Simulation summary

europium hydride EuH₂ (Pnma), (010)-oriented surface, 7.3 Å slab by r²SCAN => magnetic moment 2.3 μB/atom
Ti₆V₆CrCu₂ intermetallic (Fmmm) by HSE06 => density of states within about 0.4 eV of the Fermi level 0.856 states/eV per atom, energy of mixing from Ti2V2Cu and Ti2V2Cr in the I4/mmm structure 11.88 meV/atom
iridium nitride IrN₂ (P2₁/c), (010)-oriented surface, 9.8 Å slab by PBEsol => surface energy 2.6 J/m2
ordered InTe₀.₅Se₀.₅ (R3̄m), Se(Te)×, 28-atom supercell, referenced to the pure elements by r²SCAN => formation energy -0.3 eV
LaPdZn intermetallic (Pnma) by PBEsol => volume 21 Å³/atom
Si2CN4 (Pc), Fe substituting for Si, 1 in 8 by SCAN (remark: doubtful: it includes the strain energy of another functional's geometry) => substitution energy 5.0 eV
scandium tin oxide Sc₃SnO (Pm3̄m), V(Sn)×, calculated in a cell of 35 atoms by SOGGA => density of states within about 0.4 eV of the Fermi level 0.850 states/eV per atom
scandium palladium germanide ScPdGe (P31m), Si(Ge) (next to 6 Pd and 3 Sc), 1 out of 9 by r²SCAN => density of states within about 0.4 eV of the Fermi level 0.504 states/eV per atom
La₃AlGa₃ intermetallic (Imm2) by r²SCAN => mean distance from Al to its 2 nearest neighbours 2.537 Å
WMo₂Ga intermetallic (P4₂/mmc) by r²SCAN => elastic constant C33 500.9 GPa, elastic constant C44 111.3 GPa, Poisson's ratio (Hill average) 0.276, longitudinal speed of sound in a polycrystal 5.959 km/s, transverse speed of sound in a polycrystal 3.315 km/s, elastic Debye temperature 444.3 K
niobium iridium palladium silicide Nb₄IrPd₃Si₄ (Pm), Ga(Si) (site 4 of 4), 1 out of 8 by r²SCAN => density of states within about 0.4 eV of the Fermi level 0.484 states/eV per atom
Y₆BS₅ (C2/m) by r²SCAN => lattice constant a 6.768 Å, lattice constant b 11.71 Å, lattice constant c 6.765 Å